Calculations on LiV₄O₁₀ (space group P-1) (element: V) with PBEsol+U+V yield a mean U_LR of 6.60 eV, a mean linear-response V (metal–ligand) of 1.40 eV and a d-projected weight at the valence-band maximum (VBM) within PBEsol+U+V of 53 %.
Calculations on calcite-type vanadium(III) borate (space group R-3c) (element: V) with PBEsol+U+V yield a mean U_LR of 6.07 eV, a mean linear-response V (metal–ligand) of 1.03 eV and a d-projected weight at the valence-band maximum (VBM) within PBEsol+U+V of 28 %.
With PBEsol+U+V, we obtain for Mn₂FeCr₃O₈ (space group R-3m) (element: Cr) a mean U_LR of 6.39 eV, a mean linear-response V (metal–ligand) of 0.99 eV and a d-projected weight at the valence-band maximum (VBM) within PBEsol+U+V of 25 %.
With PBEsol+U+V, we obtain for NiSb₂O₄ (space group P4₂/mbc) (element: Ni) a mean U_LR of 8.08 eV, a mean linear-response V (metal–ligand) of 0.92 eV and a d-projected weight at the valence-band maximum (VBM) within PBEsol+U+V of 4 %.
Calculations on FeSb3O7 (space group C2221) (element: Fe) with PBEsol+U+V yield a mean U_LR of 6.60 eV, a mean linear-response V (metal–ligand) of 1.21 eV and a d-projected weight at the valence-band maximum (VBM) within PBEsol+U+V of 4 %.